Simulation summary

formula & space group & functional & remark & hole mass (harmonic mean over directions) [m_e] \\
\hline
AlPS2Te2 & P1 & DFT-LDA & doubtful & 0.771 \\